1. tungstic oxide (Pnma): DFT-r2SCAN (remark: has imaginary modes) electronic permittivity 7.94, refractive index 2.82, birefringence 0.042, reflectance below the gap 0.227, electronic polarisability 8.70 Å³ per formula unit, highest polar longitudinal frequency 913 cm-1 [measured: WO3 (P21/c): electronic permittivity = 5 (300 K), refractive index = 2.5 (single crystal, 298 K, mean of principal indices, modified Chaulnes method), size of the birefringence = 0.42 (single crystal, 298 K, maximum birefringence, modified Chaulnes method)]
2. SrAlTaO<sub>5</sub> (strontium aluminum tantalum oxide) (C2/c): DFT-r2SCAN electronic permittivity 3.65, ionic permittivity 16.0, refractive index 1.91, birefringence 0.070, reflectance below the gap 0.098, electronic polarisability 11.9 Å³ per formula unit
3. Ag1 Ir1 O6 Te1 (P-31c): DFT-HSE06 electronic permittivity 8.57, refractive index 2.93, birefringence 0.430, reflectance below the gap 0.241, electronic polarisability 19.8 Å³ per formula unit
4. K<sub>3</sub>TaSe<sub>4</sub> (potassium tantalum selenide) (Pnma): r2SCAN and r2SCAN+rVV10 electronic permittivity 3.99, ionic permittivity 4.00, refractive index 2.00, birefringence 0.044, reflectance below the gap 0.111, electronic polarisability 30.4 Å³ per formula unit
5. F2 In1 Mo1 O1 (P4/mmm): r2SCAN+U and HSE06 (remark: has imaginary modes) electronic permittivity 5.48, refractive index 2.34, birefringence 0.491, reflectance below the gap 0.161, electronic polarisability 10.7 Å³ per formula unit, highest polar longitudinal frequency 651 cm-1
6. MgMo<sub>3</sub>S<sub>4</sub> (magnesium molybdenum sulfide) (P-1): DFT-r2SCAN electronic permittivity 11.5, ionic permittivity 7.73, refractive index 3.39, birefringence 0.279, reflectance below the gap 0.296, electronic polarisability 26.3 Å³ per formula unit
7. zinc-blende boron monophosphide: DFT-HSE06 electronic permittivity 8.35, refractive index 2.89, birefringence 0.000, reflectance below the gap 0.236, electronic polarisability 3.96 Å³ per formula unit [measured: electronic permittivity = 8.2 (zinc-blende), refractive index = 3]
8. VP2O7 (Fdd2): r2SCAN+U and HSE06 electronic permittivity 2.69, ionic permittivity 2.41, refractive index 1.64, birefringence 0.018, reflectance below the gap 0.059, electronic polarisability 11.0 Å³ per formula unit